GGA-PBE predicts that orthorhombic MoW₂Nb (Pmmm) (under +2.25% shear between [100] and [001]) has a density of states within about 0.2 eV of the Fermi level of 0.416 states/eV per atom and a mean Fermi velocity of 7.707 10⁵ m/s.
GGA-PBEsol gives tetragonal NiRu₅Ta₂Ti₂ (P4mm) (uniaxially strained by -3.6% along [100], zero transverse strain) a calculated band gap of 0.00 eV.
r2SCAN+rVV10 predicts that hexagonal Ga₂SbI (P6̄m2) has a density of states within about 0.2 eV of the Fermi level of 0.403 states/eV per atom.
PET-OMat-S (machine-learned potential) gives monoclinic Nb₂TiWO₈ (Pm) (uniaxially strained by +1% along [001], zero transverse strain) an energy relative to the unstrained cell of 1.053 meV/atom and a uniaxial stress, positive in tension of 2.824 GPa.
PBE+U gives triclinic Cr₅Rb₄O₁₂ (P1) a lattice constant a of 5.686 Å, a lattice constant b of 5.702 Å and a lattice constant c of 11.40 Å.
PBE+D3 gives LaCeBr6 (P-6) (+1.5% uniaxial strain along [0001]) a largest spin moment on one atom of 0.958 μB.
PBE+D3(BJ) predicts that orthorhombic Cu₅Cd₃O₈ (Imm2) has a density of states within about 0.4 eV of the Fermi level of 0.372 states/eV per atom, a spin polarisation near the Fermi level of 5.61 % and a largest spin moment on one atom of 0.285 μB.
HSE06 hybrid DFT gives monoclinic BiSb₃Se₂Te₄ (Cm) (remark: doubtful: the gap is so narrow that the bands may be crossed or inverted) a calculated smallest direct gap of 0.128 eV.
Experimentally, ZnS (hexagonal (C6v)) has an electron mass of 0.28 m_e (single crystal). GGA-PBEsol gives 18R-ZnS (R3m) a mean electron mass of 0.17 electron masses.
DFT-LDA predicts that Zn2Pb (Fd-3m) has an energy of formation of 0.15 eV per atom.
SevenNet-0 (machine-learned potential) predicts that L10 GaTi (ε_biax = +0.8% in the (001) plane) has a lowest optical phonon at the zone centre (negative if imaginary) of 163.8 cm⁻¹.
revPBE gives hexagonal Sn₃La₅ (P6₃/mcm) (lattice parameters set to La₅Pb₃ values) a density of states within about 0.4 eV of the Fermi level of 1.099 states/eV per atom.
GGA-PBEsol predicts that tetragonal AlInScN₃ (I4mm) (remark: doubtful) has a mean electron mass of 0.30 electron masses.
SevenNet-l3i5 (machine-learned potential) predicts that hexagonal HgAgN (P6̄m2) has a volume of 19.6 Å³ per atom.
HSE03 gives Li2TaNbO6 (Fm-3m) a calculated smallest direct gap of 3.068 eV.
r2SCAN meta-GGA gives monoclinic ordered Hf₀.₅Ti₀.₅Si (P2₁/m) (ε_biax = +3% in the (100) plane) a density of states within about 0.2 eV of the Fermi level of 0.273 states/eV per atom.
EAM (force field) gives rhombohedral AgAu (R3̄m) a volume of 16.8 Å³ per atom.
GGA-PBEsol gives trigonal ordered GaP₀.₅As₀.₅ (P3m1) a volume of 21.8 Å³ per atom.
GGA-PBE gives trigonal Al₃Sc₂BN₆ (P3m1) (remark: doubtful) a mean electron mass of 2.06 electron masses.
r2SCAN meta-GGA gives CoNiTi2O6 (R3) (+2.4% uniaxial strain along [0001]) (remark: not the ground state) a largest spin moment on one atom of 2.526 μB, an energy relative to the unstrained cell of 3.889 meV/atom and a uniaxial stress, positive in tension of 5.196 GPa.
CHGNet 0.3.0 (machine-learned potential) predicts that Ir2Co3 (Immm) (-2.25% biaxial strain in the (001) plane) has an energy relative to the unstrained cell of 12.34 meV/atom and a mean in-plane stress, positive in tension of -6.593 GPa.
DFT-LDA gives tetragonal barium iron niobate (P4/mmm) (P = 7.5 GPa) a net moment of 0.35 μB per atom.
GGA-PBEsol gives V2Si (P63/mmc) a density of states within about 0.2 eV of the Fermi level of 1.122 states/eV per atom.
MACE-MPA-0 (machine-learned potential) predicts that orthorhombic AlIrPtAs (Pmn2₁) has a shear modulus (Hill average) of 49.14 GPa and a Young's modulus (Hill average) of 133.7 GPa.